{"formula": "gas-phase dissociation AcOEt⁺ → OEt⁺ (rearranged) + CH3CO", "case": "parent molecule: ethyl acetate", "xc": "ωB97M-V//ωB97X-D3(BJ)", "remark": "not checked against measurements", "dissociation energy at 0 K [eV]": 0.56}
{"formula": "PCl2(SH)⁻(g) → PCl2(g) + SH⁻(g)", "xc": "ωB97M-V//ωB97X-D3(BJ)", "remark": "not checked against measurements", "dissociation energy at 0 K [eV]": 1.75}